Crystal & System & Method & Result \\
\hline
transition state for H$_{2}$O + Si(OCH$_{3}$)(OSiH$_{3}$)$_{3}$ → Si(OH)(OSiH$_{3}$)$_{3}$ + CH$_{3}$OH in the gas phase & singlet path; second reactant: a molecular model of a methoxy group; surface modeled: silica & ωB97X-D3(BJ) & C···O separation in the nascent bond 1.60 Å; Mayer bond order of the incipient C···O bond 0.61 \\
gaseous FCO & name: fluoroformyl radical & ωB97X-D3(BJ) & C-O internuclear distance 1.166 Å; C-F internuclear distance 1.329 Å; bond angle ∠(F–C–O) 128 deg \\